With PBEsol, we obtain for WV3Si2C6 (P3m1) (P3m1 configuration, 17% heteroatomic pairs) an energy measured from that of the P3m1 ordering with an unlike-pair fraction of 0% of -10.65 meV/atom.